{"formula": "MgSc5Cu3Ni3", "sg": "Imm2, no. 44", "xc": "r2SCAN", "density of states within about 0.4 eV of the Fermi energy [states/eV per atom]": 0.625, "alloy formation enthalpy from the Immm parent compounds MgSc5Cu6 and MgSc5Ni6 [meV atom⁻¹]": 1.050}
{"formula": "PbSn2SSe2", "sg": "Fmmm", "xc": "PBEsol", "Voigt–Reuss–Hill shear modulus [GPa]": 30.91, "modulus of elasticity (Hill average) [GPa]": 78.37, "Poisson's ratio (Voigt–Reuss–Hill average)": 0.268, "polycrystalline longitudinal sound velocity [km s⁻¹]": 3.809, "v_t (polycrystal) [km s⁻¹]": 2.146, "θ_D from elastic constants [K]": 239.4}
{"formula": "Mg3Y2 (110) surface", "sg": "P4/mmm, no. 123", "case": "7.9 Å slab", "xc": "HSEsol", "WF [eV]": 3.68}
{"formula": "perovskite YFO (100) surface", "case": "11.1 Å slab", "xc": "r2SCAN", "remark": "doubtful: it includes the strain energy of another functional's geometry", "surface energy σ [J/m²]": 1.15}
{"formula": "In2Ga2Se5Te", "sg": "Cm, no. 8", "xc": "r²SCAN+D3(BJ)", "hole effective mass m_h* harmonically averaged over directions [mₑ]": 0.521}
{"formula": "Ca2Pt7GaSi3", "sg": "I-4m2, no. 119", "case": "neutral vacancy on the Si sublattice (VSi) (5-fold site), relative to the pure elements, supercell of 26 atoms", "xc": "LDA", "remark": "doubtful: it includes the strain energy of another functional's geometry", "E_form [eV]": 3.65}
{"formula": "PuTe", "sg": "Fm-3m", "case": "(110) surface, 4.3 Å film", "xc": "PBEsol", "density of states within about 0.2 eV of the Fermi energy [states/eV per atom]": 4.769, "spin polarization near E_F [%]": 100, "maximum site-projected spin moment [Bohr magnetons]": 5.349}
{"formula": "BaAl2Sn2", "sg": "P4/nmm, no. 129", "case": "neutral antisite Al on the Sn sublattice (AlSn) (4-fold site), relative to the pure elements, supercell of 30 atoms", "xc": "r2SCAN", "E_form [eV]": 0.42}
{"formula": "BaAu3Bi3 (0001) surface", "sg": "P63/m, no. 176", "case": "7.2 Å slab", "xc": "HSEsol+SOC", "remark": "doubtful: this k-mesh is coarse for a metal", "ionization potential (IP) [eV]": 3.81}
{"formula": "Ca4Bi2O", "sg": "I4/mmm", "case": "S substituting for Bi, 1 in 10", "xc": "vdW-DF3-opt1", "computed max. energy gap near E_F [eV]": 1.018, "computed energy gap between occupied and unoccupied states [eV]": 0.000}
{"formula": "TlCuF3", "sg": "I4/mcm, no. 140", "case": "neutral vacancy on the Tl sublattice (VTl), 30 atoms per supercell", "xc": "optB88-vdW", "density of states within about 0.4 eV of the Fermi energy [states/eV per atom]": 0.280}
{"formula": "FeCuSb2Te2", "sg": "Pmc21, no. 26", "xc": "PBEsol", "remark": "not the ground state", "net spin moment [μ_B/atom]": 0.42}
{"formula": "molybdenum diphosphide (MoP2)", "sg": "Cmc21, no. 36", "xc": "PBEsol", "volume [Å3/atom]": 14.4}
{"formula": "RbCrCl3", "sg": "C2/c, no. 15", "case": "Bi on the Cr site (BiCr) (site 2 of 2), 1 out of 8", "xc": "DD-PBE0", "remark": "not the ground state", "computed max. energy gap near E_F [eV]": 2.998, "computed energy gap between occupied and unoccupied states [eV]": 2.998, "total magnetization of the cell [Bohr magnetons]": 29, "maximum site-projected spin moment [Bohr magnetons]": 3.613}
{"formula": "Y2SnN (11-20) surface", "sg": "P63/mmc, no. 194", "case": "8.7 Å slab", "xc": "r2SCAN", "nearest-neighbor distance averaged over all atoms [Å]": 2.496, "z_max − z_min of the slab's atomic positions [Å]": 7.212, "minimum atomic pair distance r_min [Å]": 2.232}
{"formula": "Ta8B3P", "sg": "P422, no. 89", "xc": "r2SCAN", "volume [Å3/atom]": 14.1}
{"formula": "dicobalt boride (Co2B)", "sg": "I4/mcm, no. 140", "case": "(100) surface, 9.8 Å slab", "xc": "vdW-DF2", "WF [eV]": 4.17}
{"formula": "Zr4SeS7", "sg": "R3m, no. 160", "xc": "r2SCAN", "formation energy per atom [eV per atom]": -1.77}
{"formula": "In3Ga2PSb4 (100) surface", "sg": "Imm2, no. 44", "case": "8.8 Å slab", "xc": "LDA", "remark": "doubtful: it includes the strain energy of another functional's geometry", "surface energy σ [J/m²]": 0.54}
{"formula": "YNbAsO", "sg": "P4/nmm", "case": "neutral Nb vacancy, 32-atom cell, from the pure elements", "xc": "r2SCAN", "remark": "doubtful", "E_form [eV]": 1.31}
{"formula": "L10 AuCu", "sg": "P4/mmm", "case": "Lu substituting for Au, 1 in 16", "xc": "HSE06", "density of states within about 0.4 eV of the Fermi energy [states/eV per atom]": 0.254}
{"formula": "Y3Ag2Si4 (010) surface", "sg": "C2/m, no. 12", "case": "8.4 Å slab", "xc": "HSE12s+SOC", "density of states within about 0.2 eV of the Fermi energy [states/eV per atom]": 0.256}
{"formula": "MgZnSnO4", "sg": "Imma", "case": "neutral Mg-on-Sn antisite, 28-atom cell", "xc": "LDA", "remark": "doubtful: the moment doesn't fit the electron count, so bands are partly filled on this k-mesh", "computed max. energy gap near E_F [eV]": 1.974, "computed energy gap between occupied and unoccupied states [eV]": 0.000}
{"formula": "NbO", "sg": "Pm-3m", "case": "W substituting for Nb, 4.17% W", "xc": "PBEsol+DMFT", "maximum long-time d-shell magnetic moment in the paramagnetic phase [Bohr magnetons]": 0.126, "maximum short-time (τ = 0) d-shell moment [Bohr magnetons]": 1.594}
{"formula": "Ca2MgGa3Al4", "sg": "P-4m2, no. 115", "xc": "PBEsol", "density of states within about 0.4 eV of the Fermi energy [states/eV per atom]": 0.305}
{"formula": "Fe4CoPt2Ni (110) surface", "sg": "P4mm, no. 99", "case": "3.8 Å slab", "xc": "PBEsol", "surface energy σ [J/m²]": 2.50}
{"formula": "tetragonal thallium monosulfide", "sg": "I4/mcm, no. 140", "xc": "HSE06@PBE", "computed energy gap [eV]": 1.24, "measured": "band gap 0.9 eV"}
{"formula": "Cu2FeSiSe4", "sg": "Fmm2", "case": "Sb substituting for Si, 1 in 4", "xc": "BEEF-vdW", "remark": "doubtful: it includes the strain energy of another functional's geometry", "ΔE_sub [eV]": 1.10}
{"formula": "Ag2Cu3Al2", "sg": "P3m1, no. 156", "case": "In on the Al site (InAl) (site 3 of 4), doped with 25% indium", "xc": "PBEsol", "density of states within about 0.4 eV of the Fermi energy [states/eV per atom]": 0.247}
{"formula": "Nb2Ni", "sg": "P4/nmm, no. 129", "xc": "vdW-DF3-opt2", "volume [Å3/atom]": 15.4}
{"formula": "SnSi7", "sg": "P21/m, no. 11", "case": "Al on the Sn site (AlSn), doped with 25% aluminum", "xc": "r2SCAN", "density of states within about 0.4 eV of the Fermi energy [states/eV per atom]": 0.065}
{"formula": "In4AsSb3 (010) surface", "sg": "C2/m, no. 12", "case": "4.2 Å slab", "xc": "LDA", "remark": "doubtful: it includes the strain energy of another functional's geometry", "surface energy σ [J/m²]": 0.51}